First-principles data

Mg₂AsN₃ (space group Cmc2₁) / r²SCAN / elastic constant (C44) 97.7 GPa / elastic constant (C55) 86.7 GPa / elastic constant (C66) 71.1 GPa
InGaCr₂O₆ (space group R3) / r2SCAN+U / elastic constant (C15) -8.2 GPa
Nd2CuO4 (space group Cmce) / r²SCAN / elastic constant (C44) 67.7 GPa / elastic constant (C55) 97.5 GPa / elastic constant (C66) 42.3 GPa
Rh₂Pt₂Cu (space group C2/m) / r²SCAN / elastic constant (C46) 4.5 GPa
HF (space group Cmcm) / r2SCAN+rVV10 / elastic constant (C44) 8.9 GPa / elastic constant (C55) 4.4 GPa / elastic constant (C66) 6.7 GPa
TbVB₄ (space group Pbam) / r²SCAN / elastic constant (C11) 504 GPa / elastic constant (C12) 69.8 GPa / elastic constant (C13) 106 GPa / elastic constant (C22) 504 GPa / elastic constant (C23) 114 GPa / elastic constant (C33) 364 GPa
Y₄SiSbTe₂ (space group P2/m) / r2SCAN+rVV10 / elastic constant (C44) 56.3 GPa / elastic constant (C55) 53.4 GPa / elastic constant (C66) 43.7 GPa / elastic constant (C15) -16.4 GPa / elastic constant (C25) 18.8 GPa / elastic constant (C35) 0.8 GPa
MgAl₄O₇ (space group C2/c) / r²SCAN / elastic constant (C44) 85.6 GPa / elastic constant (C55) 75.2 GPa / elastic constant (C66) 37.6 GPa / elastic constant (C15) 13.7 GPa / elastic constant (C25) 8.8 GPa / elastic constant (C35) -37.1 GPa
ScPt2Al (space group Fm-3m) / r²SCAN / elastic constant (C11) 172 GPa / elastic constant (C12) 168 GPa / elastic constant (C44) 38.6 GPa
Ag2HgSnTe4 (space group I-42m) / r2SCAN+rVV10 / elastic constant (C11) 53.9 GPa / elastic constant (C12) 39.1 GPa / elastic constant (C13) 39.5 GPa / elastic constant (C33) 54.0 GPa / elastic constant (C44) 18.2 GPa / elastic constant (C66) 18.2 GPa
Mn₃Rh₁₃ (space group Amm2) / r²SCAN / elastic constant (C11) 348 GPa / elastic constant (C12) 170 GPa / elastic constant (C13) 169 GPa / elastic constant (C22) 349 GPa / elastic constant (C23) 176 GPa / elastic constant (C33) 352 GPa
Hf₂MnAg (space group P4/mmm) / r²SCAN / elastic constant (C11) 246 GPa / elastic constant (C12) 68.5 GPa / elastic constant (C13) 115 GPa / elastic constant (C33) 162 GPa / elastic constant (C44) 59.5 GPa / elastic constant (C66) 30.2 GPa
YbFeGe (space group C2/m) / r²SCAN / elastic constant (C46) 11.8 GPa
MgIrAgZn (space group F4̄3m) / r²SCAN / elastic constant (C11) 137 GPa / elastic constant (C12) 135 GPa / elastic constant (C44) 83.2 GPa
Y₂TeSe (space group P6₃/mmc) / r2SCAN+rVV10 / elastic constant (C11) 113 GPa / elastic constant (C12) 52.0 GPa / elastic constant (C13) 62.3 GPa / elastic constant (C33) 123 GPa / elastic constant (C44) 67.8 GPa
Ba₂RhIrSi₂ (space group P4̄m2) / r2SCAN+rVV10 / elastic constant (C11) 128 GPa / elastic constant (C12) 39.7 GPa / elastic constant (C13) 14.1 GPa / elastic constant (C33) 29.3 GPa / elastic constant (C44) 8.9 GPa / elastic constant (C66) 69.0 GPa